First-principles data

When Sc₆Ge₂BiTe₃ in C2/m, monoclinic is calculated with r²SCAN, the number of electrons in occupied 6s states per Bi atom is 1.7, the band center ε_6s − E_F of occupied Bi states is -11.39 eV, the number of electrons in occupied 6p states per Bi atom is 4.0, the band center ε_6p − E_F of occupied Bi states is -2.77 eV, the number of electrons in occupied 5s states per Te atom is 1.7 and the band center ε_5s − E_F of occupied Te states is -12.26 eV.
When Y₆CS₂ in C2/m, monoclinic is calculated with r2SCAN+rVV10, the number of electrons in occupied 4d states per Y atom is 2.0, the band center ε_4d − E_F of occupied Y states is -1.97 eV, the number of electrons in occupied 2p states per C atom is 3.3, the band center ε_2p − E_F of occupied C states is -2.16 eV, the number of electrons in occupied 3p states per S atom is 4.6 and the band center ε_3p − E_F of occupied S states is -5.22 eV.
When RuAs₃ in P1̄, triclinic is calculated with r²SCAN, the number of electrons in occupied 4d states per Ru atom is 7.4, the normalized first moment of the occupied Ru 4d projected density of states about the VBM is -2.30 eV, the number of electrons in occupied 4s states per As atom is 1.6, the normalized first moment of the occupied As 4s projected density of states about the VBM is -11.11 eV, the number of electrons in occupied 4p states per As atom is 3.3 and the normalized first moment of the occupied As 4p projected density of states about the VBM is -3.67 eV.
We ran r²SCAN on SrMg₄Zn in Pmma, orthorhombic and found that its number of electrons in occupied 3d states per Zn atom is 10 and its band center ε_3d − E_F of occupied Zn states is -7.45 eV.
We ran r²SCAN on CuAmOSe in P4/nmm, tetragonal and found that its number of electrons in occupied 3d states per Cu atom is 9.8, its band center ε_3d − E_F of occupied Cu states is -2.37 eV, its number of electrons in occupied 6d states per Am atom is 1.3, its band center ε_6d − E_F of occupied Am states is -4.26 eV, its number of electrons in occupied 5f states per Am atom is 6.3 and its band center ε_5f − E_F of occupied Am states is -0.92 eV.
When CsKCdI₄ in P2₁/m, monoclinic is calculated with r2SCAN+rVV10, the number of electrons in occupied 5p states per Cs atom is 6.0, the normalized first moment of the occupied Cs 5p projected density of states about the VBM is -7.41 eV, the number of electrons in occupied 3p states per K atom is 6.0, the normalized first moment of the occupied K 3p projected density of states about the VBM is -12.82 eV, the number of electrons in occupied 4d states per Cd atom is 10 and the normalized first moment of the occupied Cd 4d projected density of states about the VBM is -7.66 eV.
When BaNiPdGa in R3m, rhombohedral is calculated with r²SCAN, the number of electrons in occupied 4s states per Ga atom is 1.4, the band center ε_4s − E_F of occupied Ga states is -6.75 eV, the number of electrons in occupied 4p states per Ga atom is 2.6 and the band center ε_4p − E_F of occupied Ga states is -2.69 eV.
When LaFeRu in Imma, orthorhombic is calculated with r²SCAN, the number of electrons in occupied 5d states per La atom is 2.5, the band center ε_5d − E_F of occupied La states is -2.25 eV, the number of electrons in occupied 4f states per La atom is 0.2, the band center ε_4f − E_F of occupied La states is -1.51 eV, the number of electrons in occupied 3d states per Fe atom is 6.5 and the band center ε_3d − E_F of occupied Fe states is -2.89 eV.